First-principles data

tetragonal CaAg [P4/mmm, #123] by PW91 (remark: doubtful: the cell and its end members may not have kept one structure) => energy of mixing from Ca and Ag in the Fm-3m structure -346.7 meV/atom